First-principles data

Formula, Symmetry, Functional, Result
Rb2NaLuI6, Fm-3m, r2SCAN+rVV10, heat of formation -1.6 eV per atom
La2RhZn3Ga4, #115, DFT-r2SCAN, mean Bader basin volume V_Bader of La 22.6 Å3; mean Bader basin volume V_Bader of Rh 21.7 Å3; mean Bader basin volume V_Bader of Zn 17.2 Å3; mean Bader basin volume V_Bader of Ga 18.7 Å3
Cr2Ni9Ga, #123, DFT-r2SCAN, "CIELAB lightness L* 86; CIE a* -1; b* coordinate in CIELAB colour space 4; CIE 1976 a,b chroma 4"
Tl3Hg2Cl7, #139, r2SCAN+rVV10, minimum Hg–Cl interatomic distance 2.54 angstrom; minimum Tl–Cl interatomic distance 3.05 angstrom
Sr8CrRh3O16, #121, DFT-r2SCAN, V/N 13 A^3/atom
Al5As3Se3, #25, DFT-r2SCAN, minimum Al–Se interatomic distance 2.32 angstrom; minimum Al–As interatomic distance 2.44 angstrom
Li2MgVO4, #10, r2SCAN+U, V/N 9 A^3/atom
Mg3Ga11, #71, DFT-r2SCAN, average Mg Bader charge 1.53 e; average Ga Bader charge -0.42 e
CaSb3O(PO4)3, #11, r2SCAN shifted to the HSE06 gap, "direct absorption onset at α = 1 μm⁻¹ 3.26 eV; calculated E_onset − E_g 0.02 eV; direct absorption onset at α = 10 μm⁻¹ 4.12 eV; linear absorption coefficient (direct transitions, 589 nm) 0.00 per μm; ideal PCE at 0.5 μm absorber thickness (direct transitions only) 2.3 %"
BiRuO4, Pc, DFT-r2SCAN, average Bi Bader charge 2.06 e; average Ru Bader charge 2.08 e; average O Bader charge -1.04 e
Ca12Ag6Sn, #204, DFT-r2SCAN, Im ε_inter at ħω = 0.5 eV 100; Im ε_inter at ħω = 0.75 eV 61; Im ε_inter at ħω = 1 eV 30; Im ε_inter at ħω = 1.25 eV 18; Im ε_inter at ħω = 1.5 eV 14; Im ε_inter at ħω = 2 eV 11
Eu2Pt3CuSi4, P-4m2, DFT-r2SCAN, average Eu Bader charge 1.44 e; average Pt Bader charge -1.82 e; average Cu Bader charge -0.13 e; average Si Bader charge 0.68 e
CrGa3, #136, r2SCAN shifted to the HSE06 gap, ordinary index n_o at 589 nm (E ⊥ c) 4.54; c-axis refractive index at 589 nm 3.64
SrAsF5, #57, DFT-r2SCAN, stiffness coefficient c44 34.6 GPa; stiffness coefficient c55 29.1 GPa; stiffness coefficient c66 13.1 GPa
MgV4O10, P-1, r2SCAN+U, effective density of states for holes at T = 300 K 1.9e+20 cm⁻³; energy offset ΔE to the next same-spin valence band 0.07 eV; energy spacing ΔE between the α- and β-spin valence-band tops 1.55 eV
Y6MnSn2S14, P3, DFT-r2SCAN, K_0 64 GPa